Calculated properties

Formula, Space group, Theory, Asymmetry η of the gradient at Ti, Quadrupole coupling of ⁴⁹Ti [MHz]
ZrTi2O3, P-62m, r2SCAN+rVV10, 0.00, 11.68